1. amorphous HfNbOx (Hf:Nb = 50:50): r²SCAN+rVV10 (remark: a learned potential made the glass) density (d) 6.602 g cm⁻³, Young's modulus 104 GPa, avg. CN of cations 6.09, mean bond length 2.046 Å, formation energy -3.25 eV atom⁻¹
2. amorphous As–Sb–Te (50 at.% As, 12 at.% Sb and 38 at.% Te): r²SCAN with HSE06's shift (remark: a learned potential made the glass; this method failed a lab check: Tauc gap, between like materials) calculated optical band gap (Tauc) 0.624 eV
3. amorphous TaTiLaOx (Ta:Ti:La = 50:30:20): r²SCAN with HSE06's shift (remark: a learned potential made the glass) calculated optical band gap (Tauc) 4.29 eV, refractive index at a wavelength of 633 nm 2.193
4. amorphous Sb21Ge13Ag5Se61: DFT-r2SCAN (remark: a learned potential made the glass) εs 18.4
5. amorphous Fe50B20Co20Ta10: DFT-r2SCAN (remark: a learned potential made the glass) density (d) 9.115 g cm⁻³, mean coordination 12.2, mean bond length 2.499 Å, formation energy -0.00234 eV atom⁻¹
6. amorphous As–S (54 at.% As and 46 at.% S): a learned potential mass per unit volume 3.334 g cm⁻³, total atom concentration 36.37 atoms/nm³, mean coordination number ⟨r⟩ 2.543
7. amorphous TaBiTiOx (Ta:Bi:Ti = 50:40:10): r²SCAN+rVV10 (remark: a learned potential made the glass) density (d) 8.035 g cm⁻³, Young's modulus 77.7 GPa, avg. CN of cations 5.80, mean bond length 2.125 Å, formation energy -2.52 eV atom⁻¹
8. amorphous Si₀.₃₄₅C₀.₁₉N₀.₄₆₆:H (42 at.% H, mass density 2.480 g cm⁻³): DFT-r2SCAN (remark: a learned potential made the glass) εs 6.45
9. amorphous Co–Fe–P (46 at.% Co, 40 at.% Fe and 14 at.% P): DFT-r2SCAN (remark: a learned potential made the glass) density (d) 7.815 g cm⁻³, mean coordination 12.4, mean bond length 2.531 Å, formation energy -0.0678 eV atom⁻¹
10. amorphous GeTe (atomic ratio Ge:Te = 50:50): r²SCAN+rVV10 (remark: a learned potential made the glass) density (d) 5.531 g cm⁻³, Young's modulus 29.5 GPa, mean coordination 3.02, mean bond length 2.698 Å, formation energy 0.0656 eV atom⁻¹
11. amorphous AlSiOx (Al:Si = 50:50): DFT-HSE06 (remark: a learned potential made the glass) calculated bandgap energy with band tails included 5.66 eV
12. amorphous Zn55Ge25W20 oxide: r²SCAN+rVV10 (remark: a learned potential made the glass) density (d) 5.559 g cm⁻³, Young's modulus 64.6 GPa, avg. CN of cations 4.48, mean bond length 1.900 Å, formation energy -1.84 eV atom⁻¹